First-principles data

TiWCo$_6$Al$_4$ [Pmmm, no. 47] by PBEsol -> energy of formation -0.45 eV per atom
HfTiCr$_6$C$_4$N$_4$ [P$\bar{1}$, no. 2] by HSE06 -> energy of formation 0.01 eV per atom